Calculated properties

compound	symmetry	system	method	remark	result
the gas-phase reaction Si(nBu)Cl3 → SiCl3 + nBu	-	-	CCSD(T)//PBE0-D3(BJ)	-	bond dissociation enthalpy at 298 K 384.1 kJ/mol
metallic rhodium	Fm$\bar{3}$m	copper replacing rhodium at the pure edge (1/2)⟨110⟩ dislocation, dislocation with b = 1/2⟨110⟩ lying along ⟨112⟩ in the (111) slip plane, defect–image distance 9.3 Å along the line	r2SCAN on PBEsol geometries	this method missed its lab check in other metals	defect–dislocation binding energy, positive for attraction 0.34 eV